Compound, System, Theory, Remark, Result
oxygen vacancy in amorphous Ga–Zn–O (Ga:Zn = 5:1), 174-atom sample no. 5, HSE06 + transition-state theory with r²SCAN prefactors, a learned potential made the glass; not checked against measurements; corrected for the glass's own relaxation, lg(D / cm² s⁻¹) at 100 °C for q = +2 -20.2; lg(D / cm² s⁻¹) at 200 °C for q = +2 -16.3; lg(D / cm² s⁻¹) at 300 °C for q = +2 -13.9; lg(D / cm² s⁻¹) at 400 °C for q = +2 -12.1
Si(001)–SiO2 interface subjected to a biaxial compression of 1.5%, added O atom (bonded to 2 Si at 1.62 Å with an angle of 155°; 8.1 Å into the Si from the interface) at interstitial O (charge 0; 8.1 Å into the Si from the interface) in a stack, PBEsol ΔSCF on HSE06 geometries, atoms' shifts narrowly missed their lab check; one small model of the interface; includes this model's interface dipole, "ΔBE(O 1s) vs. the interior mean of defect-free amorphous SiO2 -1.88 eV; oxygen 1s chemical shift excluding final-state screening, referred to the average photoemission line inside the amorphous SiO2 film without the defect -0.20 eV; core-hole relaxation contribution to the O 1s chemical shift vs. the defect-free a-SiO2 interior average -1.68 eV"
AlSb (F-43m) with Sn on 6.25% of the Al sites (1.1×10²¹ cm⁻³), "periodic array of neutral dopants, at the undoped r2SCAN+rVV10 lattice, no spin-orbit coupling", r²SCAN, not checked against measurements; its carriers are neither clearly free nor bound; the conduction band edge is ill-defined, "shift with doping of the lowest-lying state of the split conduction band minimum (CBM) -0.280 eV; spectral weight (split conduction band edge, lowest level) 39 %; doping-induced shift of the second-lowest level of the split conduction band edge 0.043 eV; Bloch spectral weight of the next-to-lowest level of the split CB edge 57 %"
NH3 adsorbed on Ir(211) precovered with 1.6 acac per nm², "1.82 nm² cell, acac: acetylacetonate", rev-vdW-DF2, this method missed its lab check on clean surfaces; the layer rearranges into a lower form than its reference; the search may have missed a lower arrangement of the layer; the clean surface's cell may differ in width, adsorption energy relative to that on the clean surface (positive = destabilized) 0.01 eV
elementary step HCOOH* + * → COOH* + H* on Pt(111), -, optB88-vdW//rev-vdW-DF2, the same calculation in rev-vdW-DF2 missed its lab check, "reaction barrier measured from the adsorbed reactant 0.75 eV; Ea,app (from the gas-phase reactant) 0.10 eV"
F elimination from adsorbed CH3F to adsorbed CH3 on Si-terminated ZrSi2(021) (lattice axes c < a < b), -, optB88-vdW//rev-vdW-DF2, the same calculation in rev-vdW-DF2 missed its lab check; a structure isn't fully relaxed, "reaction barrier measured from the adsorbed reactant 0.77 eV; Ea,app (from the gas-phase reactant) 0.42 eV"
surface reaction Mo(NH2)(CO)4(ads) → Mo(NH2)(CO)3(ads) + CO(ads) on Mo/N-terminated β-Mo2N(001), -, harmonic transition-state theory on rev-vdW-DF2, "this method missed its lab check on barriers; a ligand is bound by another atom than usual; the barrier may be far too high, as the path may not begin at the reactant's lowest pose", log10 kf(200 °C) in s⁻¹ 8.7; log10 kf(300 °C) in s⁻¹ 9.6; log10 kf(400 °C) in s⁻¹ 10.2
Cr_i in amorphous InGaZnO4, "charge +3, mean over cells", r²SCAN, not checked against measurements; a learned potential made the glass, activation barrier for moving 10 Å from the ground-state site 3.31 eV
gaseous Mo(NCMe)2, name: bis(acetonitrile)molybdenum, ωB97M-V//ωB97X-D3(BJ), not checked against measurements; the ion may have a lower form, EA (adiabatic) 1.23 eV
"Al(C2H5)3* on acac-precovered NiAl(110) (mixed Al–Ni termination, 2.4 acac ligands/nm²)", "1.64 nm² cell, acac: acetylacetonate", RPBE//rev-vdW-DF2, the same calculation in rev-vdW-DF2 missed its lab check on clean surfaces; the clean surface's cell may differ in width; it binds differently on the clean surface, adsorption energy relative to that on the clean surface (positive = destabilized) 2.53 eV
amorphous 2:3:1 indium-gallium-zinc oxide, "In atom (bonded to 6 O; 3.55 Å from the defect) at interstitial H (charge -1; as a hydroxyl; nearest metals Ga at 2.5 Å, In at 2.7 Å, Ga at 2.9 Å, In at 2.9 Å and Ga at 3.1 Å)", LAK on r²SCAN geometries, "such values missed their lab check, which had only other elements; a learned potential made the glass; metals trap two of the electrons, and in HSE06 such forms are almost never as stable as charge +1", QCC C_Q for In-115 -307 MHz
gas-phase proton-transfer reaction TaClF4 + HCl → TaCl2F3 + HF, -, ωB97X-D3(BJ), -, "entropy of activation at 298 K with respect to the free reactants (singlet channel, 1 bar standard state) -150.3 J/(mol K); ZPE contribution to ΔH‡ relative to the separated reactants on the singlet surface 0.9 kJ mol⁻¹"
cubic In2O3, "vanadium incorporated on the In sublattice, charge 0, spin 1, on the In site with 6 O at a mean 2.19 Å, about C2 symmetry, nucleus: In with 6 O at 2.16 to 2.21 Å, 3.34 Å from the atom with the most spin, mean of 2 alike", HSE, -, CQ(¹¹⁵In) 166 MHz; quadrupolar asymmetry parameter ηQ 0.23; Voronoi spin population of the atom 0.004 electrons; atomic s spin population ρs (PAW sphere) 0.004 electrons; site-projected net spin of p character (PAW sphere) 0.001 electrons
"Ge-substituted 2H-MoSe2 (P63/mmc, 2.08% of Se replaced, N_Ge = 6.7×10²⁰ cm⁻³)", "bulk layered crystal, periodic array of neutral dopants, at the undoped r2SCAN+rVV10 lattice", r²SCAN+rVV10, not checked against measurements, "average relative change in lattice parameter for an unconstrained cell -0.035 %; relative change in lattice parameter c on relaxing the cell -0.682 %; basal-plane strain upon cell relaxation 0.288 %; ratio of linear lattice strain to dopant concentration, ε/N -0.53 Å3; theoretical lattice-strain component of ΔEg upon doping -0.039 eV"
NiCl2(10-14), "reaction Ni(acnac)2* → Ni vacancy + Ni(acnac)2(g) (acnac = 4-iminopent-2-en-2-olate) at a top Ni atom (originally bonded to 5 Cl), 1.44 nm² cell", HSE06-D3(BJ)//r²SCAN+rVV10, not checked against measurements, ΔE_des of the etch product 2.20 eV
"Si–Si bond-breaking reaction of OH⁻ with Si(OH)3-Si(OH)3, a cluster model for silicon, in water", "3 further explicit waters, etchant at 1 mol/L, associative path", PBE0-D3(BJ)/SMD//B3LYP-D4, "this method missed its lab check; the change with temperature is unreliable; B3LYP-D4 and ωB97M-V disagree, so the saddle may be misplaced", common logarithm of the transition-state theory (TST) rate per bond per second in 1 molar etchant at 80 °C 3.6